{"formula": "Ga6 P1 Sb1 Se4", "sg": "#12", "xc": "DFT-PBE", "V/N [Å^3/atom]": 21}